First-principles data

At the rev-vdW-DF2 level, interstitial Ti inside the layer in free-standing monolayer InSe (remark: the same atoms are lower as another defect; not checked against measurements) shows a binding energy of the free neutral atom to the sheet (positive if bound) of 3.68 eV.

According to PBE0-D3(BJ), gaseous Fe(Me-amd)2 (Me-amd: N,N'-dimethylacetamidinato) (remark: a ground state's spin is unsure) has a dipole moment of 0.01 D, a HOMO energy of -4.98 eV, a computed HOMO-LUMO gap of 4.74 eV, a zero-point energy of 685.6 kJ/mol, a standard entropy at 298 K of 597 J/(mol K) and a harmonic wavenumber of the strongest infrared band of 1587 cm-1.

According to RPBE//rev-vdW-DF2, surface decomposition of CH3C* to CH2C* + H* on the Al termination of Al3Ti(110) has an activation barrier from the adsorbed reactant of 0.85 eV.

According to HSE06 on r2SCAN geometries, P solute atom at an Sb lattice site, coherent TB on (111), in GaSb [F-43m] (a rotation twin, charge 0) (remark: not checked against measurements) has a segregation energy (on the site nearest the fault plane, negative if bound) of 0.018 eV and a segregation energy (on the lowest site near the fault, negative if bound) of 0.001 eV.

According to r2SCAN meta-GGA, an In atom (bonded to 5 O; 3.76 Å from the defect) at an O vacancy holding one H (charge -1; as H on metal; the missing O was bonded to 2 In and 2 Zn; nearest metals Zn at 1.5 Å, Zn at 2.1 Å, In at 2.5 Å, In at 2.5 Å and In at 2.9 Å) in amorphous InGaZnO_x (In/Ga/Zn molar ratio 2/1/1) (remark: such values missed their lab check, which had only other elements; a learned potential made the glass; it may ionize in a larger cell; metals trap two of the electrons, and in HSE06 such forms are almost never as stable as charge +1; includes a lasting rearrangement of the glass) has a quadrupole coupling C_Q of ¹¹⁵In of 245 MHz and a field-gradient asymmetry η of 0.78.

According to r2SCAN+rVV10, Co-doped antipolar orthorhombic Pbca ZrO2 with 6.25% Co on the cation sites and 3.12% charge-compensating O vacancies on the O sites (stress-free, one quasi-random Zr30Co2O62 cell) has a mean Bader charge of Co of 1.36 e, a mean Bader charge of Zr of 2.68 e and a mean Bader charge of O of -1.34 e.

At the PBE0-D3(BJ)//ωB97X-D3(BJ) level, the gas-phase dissociative electron attachment e⁻ + GeH2(GeH3) → GeH(GeH3) + H⁻ (remark: not checked against measurements) shows a thermochemical threshold energy at 0 K of 1.91 eV.

According to r2SCAN+rVV10, N2 adsorbed on α-cristobalite SiO2(101) with 2.4 OSiMe3 and 2.4 OH per nm² (coverage 0.61 per nm², intact) (remark: one of several forms of this termination) has a net Bader charge on the adsorbate of 0.00 e and a vacuum level shift on adsorption of -0.01 eV.

According to optB88-vdW//rev-vdW-DF2, MoCl5_ads + H_ads → MoCl4_ads + HCl_ads on Mo2N(001) (β phase, Mo/N-terminated) (remark: the same calculation in rev-vdW-DF2 missed its lab check; only an estimate, as no saddle converged; further bonds break past the saddle) has an activation barrier from the separately adsorbed reactants of 1.66 eV.

According to r2SCAN ΔSCF on r2SCAN+rVV10 geometries, a surface Mo atom (bonded to 10 Mo, and to W of the adsorbate; level with the adsorbate-free surface's top heavy atom; one of 2 alike) beside reacted WCl5 (split into ClW (on Mo) and 4 × Cl (on Mo)) on adsorbate-free Mo(110) (coverage 0.89 per nm²) (remark: its lab check passed, but had no case like this; other products may be lower) has a core-level Mo 3d5/2 binding energy (from the Fermi level, calibrated to one measured line) of 227.47 eV, a core-level Mo 3d5/2 binding-energy shift (relative to the substrate's own line) of -0.42 eV, an initial-state part of the Mo 3d5/2 shift (relative to the substrate's own line) of -0.46 eV and a final-state (screening) part of the Mo 3d5/2 shift (relative to the substrate's own line) of 0.04 eV.

According to r2SCAN meta-GGA, an O atom (bonded to 1 In, 1 Ga and 1 Zn; 3.89 Å from the defect) at an O vacancy (charge 0; the missing O was bonded to 2 Ga and 2 Zn; nearest metals Ga at 1.5 Å, Ga at 1.6 Å, Zn at 2.5 Å, Zn at 3.3 Å and Zn at 3.6 Å) in amorphous InGaZnO4 of low density (5.24 g/cm³) (remark: such values missed their lab check; a learned potential made the glass) has a quadrupole coupling C_Q of ¹⁷O of 4.08 MHz and a field-gradient asymmetry η of 0.32.

According to HISS, a Si dangling bond (backed by three O) with added S near the interface of SiO2 on Si(001) (3.1 Å into the amorphous SiO2 from interface 1) (remark: one site in one model; a lower structure may be missing; the same calculation in HSE06 missed its lab check) has a transition level above valence band of Si (0/-1) of 0.39 eV.

According to r2SCAN + spin-orbit coupling, SrTl2 [P63/mmc] (r2SCAN structure) has a mean Fermi velocity of 5.11 ×10⁵ m/s.

At the rev-vdW-DF2//r2SCAN+rVV10 level, the etch step (*N)3SiF + HF(g) → (*N)2SiF2 + *NH (HF breaking the Si-N back bond) on amorphous Si3N4 surface terminated with 4.3 NH2 and 4.3 NH per nm² (at the Si that starts bonded to F at 1.60, N at 1.73, N at 1.76 and N at 1.78 Å, whose 1.78 Å bond breaks, 1.16 nm² cell) (remark: not checked against measurements; one patch of a glass that a learned potential made; one site of one small amorphous model; the surface is metastable, as it has a lower form) shows an adsorption energy before reaction (negative if bound) of -0.75 eV.

According to DD-PBE0, an intact N2 molecule in the interstitial space of amorphous In–Ga–Zn oxide (In/Ga/Zn = 2/2/1) (at a site beside a void where it rests at charge 0 as an N2 molecule, with N bonded to no metal, and N bonded to no metal, Fermi level at the conduction band minimum, against N2 gas) (remark: a learned potential made the glass; not checked against measurements; without dispersion; one site in one model) has a formation energy (charge 0) of 1.37 eV.

According to RPBE at r2SCAN's lattice, Si on Hf's site next to interstitial H in HfZrO4 [Pc] (polar orthorhombic phase, Hf and Zr in alternate (001) planes, charge -1, C1 symmetry, local vibrational mode: the 3rd highest of 6, a bend or wag of H across its bond to Si) has a harmonic wavenumber of 918 cm-1.